Computed values

chalcopyrite copper gallium sulfide [I-42d] (carriers: holes) was studied in HSE06, where its assured m*_DOS,h (HSE06, no SOC) equals 0.84 m₀ and its minimum vertical separation between the two highest valence bands near the VBM (HSE06 without SOC) equals 0.04 eV.